First-principles data

MgHgCd6S4Se4 (#6) by PET-MAD-S 1.6 (machine-learned potential) -> ΔE_f -0.81 eV per atom
CrIr5 (#38), neutral vacancy on the Cr sublattice, Cr-rich environment, 36 atoms per supercell by HSE06 (remark: doubtful: it includes the strain energy of another functional's geometry) -> defect formation energy 1.66 eV
MnRhTe (110) surface (#216), film 8.6 angstroms in thickness by WC (remark: doubtful: it includes the strain energy of another functional's geometry) -> E_surf 1.13 J/m^2
MgCdZn2Se4 (#121) by B3LYP -> computed largest spacing between adjacent energy levels near the Fermi level 2.695 eV, computed E_gap (HOMO-LUMO) 2.695 eV
Zr2RhNiCu2In2 (#115), neutral vacancy on the Zr sublattice, 32-atom cell, chemical potentials of the pure elements by r2SCAN -> defect formation energy 1.82 eV
CoCuSn2 (P-3m1), (10-10) surface, 3.4 Å film by PBEsol -> magnetic moment 0.17 μB/atom
BiTe2Cl4 (P-1) by PET-OMat-S (machine-learned potential) (remark: doubtful: it includes the strain energy of another functional's geometry) -> ΔE_f -0.82 eV per atom
Ba2Au3AgGa4 (#21), La atom occupying a Ba lattice site, 1 in every 6 substituted by PET-OMat-S (machine-learned potential) -> substitutional energy -0.38 eV
Cd2HgS3 (#36) by r2SCAN+D3(BJ)-ATM+SOC -> computed bandgap energy 1.03 eV
Ir2AuZn3 (110) surface (#123), film 8.7 angstroms in thickness by PBEsol -> E_surf 1.65 J/m^2
Ti5WRu6 (#71) by HISS -> density of states within about 0.4 eV of the Fermi energy 0.304 states/eV per atom
In2B2As3Sb (Cm), (010) surface, 3.7 Å film by optB88-vdW -> electron affinity 4.04 eV
Y2BiO2 (#139), Hf atom occupying an Y lattice site, with 25% hafnium by LDA (remark: doubtful: the average over energy may be far from the value at the Fermi level itself, and can even change the other way) -> density of states within about 0.4 eV of the Fermi energy 0.224 states/eV per atom
NaBa2O6At (#225) by DD-RSH-CAM -> computed bandgap energy 4.17 eV
Sn3ZnO4 (#38), 2D sheet, layer count 1 by rVV10 (remark: doubtful) -> electron affinity 2.61 eV
BaPd2GaSb (#129) by PET-OMAD-S (machine-learned potential) -> second-order elastic constant C44 15.87 GPa, Poisson's ratio (Voigt–Reuss–Hill average) 0.382, longitudinal wave velocity of the polycrystalline aggregate 3.598 km/s, S-wave velocity of the polycrystalline material 1.574 km/s, Θ_D (elastic) 188.1 K